crystal & symmetry & system & measured & method & result \\
\hline
In4Sb3As & P-43m & - & - & PBE+D3(BJ) & volume 33.6 Å^3/atom \\
titanium(II) selenide & Pnma & - & TiSe (phase not stated): formation enthalpy = -222 kJ/mol, or -1.15 eV/atom (298.15 K, provisional value, uncertainty 42 kJ/mol, phase homogeneity range uncertain, calorimetry) & DFT (PBEsol) & ΔE$_f$ -1.21 eV/atom \\
Al$_4$Ni$_2$TaTi & Pmm2 & - & - & SevenNet-l3i5 (machine-learned potential) & volume 14.3 Å^3/atom \\
Sc$_2$PCl$_3$ & P4/mmm & sulfur at the phosphorus position (SP), 1 out of 4 & - & DFT (PBE) & a-axis lattice constant 5.218 Å; c-axis length 5.002 Å; mean dopant–neighbour distance over the 4 closest atoms 2.666 Å; volumetric strain based on volume per atom -0.375 % \\